## Ni<sub>7</sub>Zn<sub>3</sub> in No. 12, magnetic ordering: ferromagnetic
MS1 results
remark: doubtful: it includes the strain energy of another functional's geometry
ΔE<sub>f</sub>: -0.11 eV/atom

## MnFe<sub>2</sub>Si in No. 123, two-up, one-down spin sequence
TASK results
N(E) within ~0.4 eV of E<sub>F</sub>: 0.560 states/eV per atom
DOS spin polarization near E<sub>F</sub>: 12.45 %
maximum local spin moment: 3.379 μ_B

## CuCPS in R3m
GGA-PBEsol results
CBM effective mass: 0.66 m0

## IrSn in No. 14
GGA-PBEsol results
N(E) within ~0.2 eV of E<sub>F</sub>: 0.190 states/eV per atom